Simulation summary

Task: estimate the r2SCAN result for MgAuF5 (P-1).
Answer: Debye temperature from elastic constants 286.3 K

Task: estimate the MACE-MPA-0 (machine-learned potential) result for InSb$_{2}$Se$_{4}$ (C2/m, No. 12) (C2/m order with 47% unlike pairs) (remark: doubtful: it includes the strain energy of another functional's geometry).
Answer: heat of formation -0.3 eV/atom

Task: estimate the HSE06 result for La2Zn5Al3 (P-4m2) (at 3 GPa) (remark: doubtful).
Answer: N(E) within ~0.2 eV of E$_{F}$ 0.314 states/eV per atom

Q: What does LDA give for MnRh2Al4 (R-3m) (on the lattice of MnCo2Al4)?
A: The N(E) within ~0.2 eV of E$_{F}$ is 0.397 states/eV per atom, the spin polarisation of the electronic states near the Fermi level is -21.69 % and the maximum atom-resolved spin moment is 2.494 μB.

Task: estimate the r2SCAN result for In$_{3}$Al$_{2}$AsSb$_{4}$ (C2, No. 5).
Answer: heat of formation -0.3 eV/atom

Task: estimate the SevenNet-l3i5 (machine-learned potential) result for NiAgCu$_{5}$ (R3m, No. 160) (+2% biaxial strain in the (0001) plane).
Answer: E(ε) − E(0) 6.907 meV atom⁻¹ and mean biaxial stress (tension positive) 4.246 GPa

Task: estimate the PET-OMat-S (machine-learned potential) result for Nb2C (P-3m1) (+1.2% shear strain between [1-100] and [11-20]).
Answer: E(ε) − E(0) 0.867 meV atom⁻¹ and shear component of the stress tensor 1.604 GPa

Task: estimate the r2SCAN result for CoTi$_{2}$Si$_{2}$ (C2/m, No. 12).
Answer: heat of formation -0.8 eV/atom

Q: What does PET-MAD-S 1.6 (machine-learned potential) give for HgZn$_{4}$S$_{3}$Se$_{2}$ (I$\bar{4}$m2, No. 119)?
A: The C44 is 34.80 GPa, the Poisson's ratio (Voigt–Reuss–Hill average) is 0.320, the aggregate compressional wave velocity V$_{P}$ is 4.345 km s⁻¹, the isotropic aggregate V$_{S}$ is 2.235 km s⁻¹ and the Debye temperature from elastic constants is 265.9 K.

Q: What does PET-OMAD-S (machine-learned potential) give for La$_{2}$TiN$_{2}$S$_{2}$ (I4/mmm, No. 139)?
A: The minimum optical phonon frequency ω$_{min}$ at the Γ point (imaginary modes negative) is -117.6 1/cm.

Q: What does MN15 give for AgAuZnSiTe$_{4}$ (I$\bar{4}$, No. 82)?
A: The calculated bandgap energy is 1.7 eV.

Task: estimate the r2SCAN result for CdZnSe2 (P3m1) (remark: without LO-TO splitting).
Answer: top zone-centre optical mode 209 1/cm

Task: estimate the LDA result for Sn3WTe2S2Se4 (Pm) (on the lattice of Mo3WTe2S2Se4).
Answer: N(E) within ~0.4 eV of E$_{F}$ 0.426 states/eV per atom

Task: estimate the HSE06 result for cubic CaSiO$_{3}$ perovskite (Pm$\bar{3}$m, No. 221).
Answer: calculated direct band gap 6.982 eV, polycrystalline shear modulus in the Voigt-Reuss-Hill approximation 169.8 GPa, modulus of elasticity (Hill average) 413.4 GPa, C11 391.2 GPa, C12 169.7 GPa and C44 226.2 GPa

Task: estimate the PBEsol+DMFT result for TiIr$_{2}$Ge (Fm$\bar{3}$m, No. 225).
Answer: largest lasting magnetic moment of any d shell in the paramagnetic regime 0.126 μB, largest instantaneous d-shell moment m$_{inst}$ 1.513 μB and effective mass enhancement 1.039

Q: What does GFN1-xTB (tight binding) give for GeSi$_{4}$C (Imm2, No. 44) (+0.8% uniaxial strain along [010])?
A: The E(ε) − E(0) is 0.536 meV atom⁻¹ and the uniaxial normal stress (compression negative) is 1.178 GPa.